Simulation summary

amorphous InGaZnO4, O atom (bonded to 1 Ga and 2 Zn; to 1 In, 1 Ga and 2 Zn without the defect; 2.90 Å from the defect) at an O vacancy (charge +2; the missing O was bonded to 1 Ga and 2 Zn; nearest metals Zn at 2.2 Å, Ga at 2.5 Å, Zn at 2.8 Å, Ga at 3.1 Å and Ga at 3.5 Å) / HSE06 on r2SCAN geometries (remark: such values missed their lab check; a learned potential made the glass) / ¹⁷O quadrupolar coupling constant C_Q: 4.32 MHz